First-principles data

According to r2SCAN meta-GGA, a (010)-oriented surface of GdTiO<sub>3</sub> (Pnma, no. 62) has an E<sub>surf</sub> of 1.6 J m⁻².
At the r2SCAN meta-GGA level, a (010)-oriented surface of Sc<sub>3</sub>ZrP<sub>4</sub> (Cmmm, no. 65) shows an E<sub>surf</sub> of 0.9 J m⁻².
According to r2SCAN meta-GGA, the (11-21) surface of MoAlSi (P3212) has an E<sub>surf</sub> of 2.1 J m⁻².
At the r2SCAN+U level, a (310)-oriented surface of MnSc<sub>2</sub>O<sub>4</sub> (Fd-3m, no. 227) shows an E<sub>surf</sub> of 1.5 J m⁻².
At the r2SCAN meta-GGA level, a (0001)-oriented surface of Zr<sub>3</sub>In<sub>2</sub>C<sub>2</sub> (R-3m, no. 166) shows an E<sub>surf</sub> of 0.6 J m⁻².
According to r2SCAN meta-GGA, a (120)-oriented surface of Zr<sub>5</sub>Te<sub>4</sub> (I4/m, no. 87) has an E<sub>surf</sub> of 0.6 J m⁻².
At the r2SCAN meta-GGA level, a (100)-oriented surface of GaAl<sub>2</sub>N<sub>3</sub> (I-4m2, no. 119) shows an E<sub>surf</sub> of 2.4 J m⁻².
According to r2SCAN meta-GGA, the (22-3) surface of Cu6Au3Si (C2/m) has an E<sub>surf</sub> of 1.2 J m⁻².